At the r2SCAN+rVV10 level, a freestanding (001)-oriented antipolar Pbca ZrO2 thin film with a thickness of 6 cation layers (indices based on a 10.1 × 5.3 × 5.1 Å cell, adsorbate-free, 1 Ti on the Zr sublattice per 53 Å² cell, dopants in the second cation plane from the surface) (remark: not checked against measurements; includes a lasting rearrangement of the host) shows an average ECN of Ti of 5.5, an average length of the bonds formed by titanium of 1.965 Å, a mean Bader charge q_B of titanium of 2.30 e and an average bond vector change in regions remote from the dopants of 0.02 Å.